First-principles data

Within r²SCAN, YbNi4Tl (F-43m) is found to have an absorption of a small sphere in water (400 to 700 nm) of 21 μm²/μm³ and an absorption of a small sphere in water (700 to 1350 nm) of 4.0 μm²/μm³.

HfNi2ZnSb2 (I-42d) was studied in r²SCAN, where its absorption of a small sphere in water (400 to 700 nm) equals 8.9 μm²/μm³ and its absorption of a small sphere in water (700 to 1350 nm) equals 2.4 μm²/μm³.

YAg3Al2 (Cmmm) was studied in r²SCAN, where its absorption of a small sphere in water (400 to 700 nm) equals 18 μm²/μm³ and its absorption of a small sphere in water (700 to 1350 nm) equals 8.2 μm²/μm³.

Within r²SCAN, Ni6Sb (R-3m) is found to have an absorption of a small sphere in water (400 to 700 nm) of 21 μm²/μm³ and an absorption of a small sphere in water (700 to 1350 nm) of 5.6 μm²/μm³.

Within r²SCAN, Ca5Au2Cd (I4/mcm) is found to have an absorption of a small sphere in water (400 to 700 nm) of 61 μm²/μm³ and an absorption of a small sphere in water (700 to 1350 nm) of 4.9 μm²/μm³.

Within r²SCAN, YNi3B2 (P6/mmm) is found to have an absorption of a small sphere in water (400 to 700 nm) of 21 μm²/μm³ and an absorption of a small sphere in water (700 to 1350 nm) of 6.8 μm²/μm³.

Within r²SCAN, Mg3Zn2In (Cmmm) is found to have an absorption of a small sphere in water (400 to 700 nm) of 8.1 μm²/μm³ and an absorption of a small sphere in water (700 to 1350 nm) of 0.90 μm²/μm³.

Within r2SCAN+rVV10, Y5GeSe5 (C2/m) is found to have an absorption of a small sphere in water (400 to 700 nm) of 9.8 μm²/μm³ and an absorption of a small sphere in water (700 to 1350 nm) of 7.9 μm²/μm³.

Y6Rh2Sn (Immm) was studied in r²SCAN, where its absorption of a small sphere in water (400 to 700 nm) equals 17 μm²/μm³ and its absorption of a small sphere in water (700 to 1350 nm) equals 5.6 μm²/μm³.

Within r²SCAN, Sc3ZnN (Imma) is found to have an absorption of a small sphere in water (400 to 700 nm) of 15 μm²/μm³ and an absorption of a small sphere in water (700 to 1350 nm) of 5.0 μm²/μm³.

Within r²SCAN, Sc6Rh2Sn (Immm) is found to have an absorption of a small sphere in water (400 to 700 nm) of 16 μm²/μm³ and an absorption of a small sphere in water (700 to 1350 nm) of 5.2 μm²/μm³.

Within r²SCAN, Pd5SbSe (P4/mmm) is found to have an absorption of a small sphere in water (400 to 700 nm) of 20 μm²/μm³ and an absorption of a small sphere in water (700 to 1350 nm) of 6.2 μm²/μm³.

La5NiAg4 (P4/mmm) was studied in r²SCAN, where its absorption of a small sphere in water (400 to 700 nm) equals 23 μm²/μm³ and its absorption of a small sphere in water (700 to 1350 nm) equals 8.0 μm²/μm³.

EuNi2Si2 (I4/mmm) was studied in r²SCAN, where its absorption of a small sphere in water (400 to 700 nm) equals 25 μm²/μm³ and its absorption of a small sphere in water (700 to 1350 nm) equals 6.7 μm²/μm³.

C15 HfW2 (Fd-3m) was studied in r²SCAN, where its absorption of a small sphere in water (400 to 700 nm) equals 8.9 μm²/μm³ and its absorption of a small sphere in water (700 to 1350 nm) equals 3.4 μm²/μm³.

Within r²SCAN, BaZnInGa2 (Imm2) is found to have an absorption of a small sphere in water (400 to 700 nm) of 12 μm²/μm³ and an absorption of a small sphere in water (700 to 1350 nm) of 5.7 μm²/μm³.

BaZnGa3 (I-4m2) was studied in r²SCAN, where its absorption of a small sphere in water (400 to 700 nm) equals 12 μm²/μm³ and its absorption of a small sphere in water (700 to 1350 nm) equals 6.8 μm²/μm³.

CaPd4Ga2Al (R-3m) was studied in r²SCAN, where its absorption of a small sphere in water (400 to 700 nm) equals 34 μm²/μm³ and its absorption of a small sphere in water (700 to 1350 nm) equals 4.3 μm²/μm³.

Ba3Cu2 (P-3m1) was studied in r²SCAN, where its absorption of a small sphere in water (400 to 700 nm) equals 28 μm²/μm³ and its absorption of a small sphere in water (700 to 1350 nm) equals 9.8 μm²/μm³.

Within r²SCAN, SrAu2Al2 (I4/mmm) is found to have an absorption of a small sphere in water (400 to 700 nm) of 31 μm²/μm³ and an absorption of a small sphere in water (700 to 1350 nm) of 2.9 μm²/μm³.

ScMn2BC (Cmcm) was studied in r²SCAN, where its absorption of a small sphere in water (400 to 700 nm) equals 13 μm²/μm³ and its absorption of a small sphere in water (700 to 1350 nm) equals 4.7 μm²/μm³.

Within r²SCAN, La3IrZn (Fmmm) is found to have an absorption of a small sphere in water (400 to 700 nm) of 17 μm²/μm³ and an absorption of a small sphere in water (700 to 1350 nm) of 4.1 μm²/μm³.

Within r²SCAN, Y5Ag4Au (P4/mmm) is found to have an absorption of a small sphere in water (400 to 700 nm) of 34 μm²/μm³ and an absorption of a small sphere in water (700 to 1350 nm) of 7.1 μm²/μm³.

Zr2Ti2In (I4/mmm) was studied in r²SCAN, where its absorption of a small sphere in water (400 to 700 nm) equals 14 μm²/μm³ and its absorption of a small sphere in water (700 to 1350 nm) equals 4.2 μm²/μm³.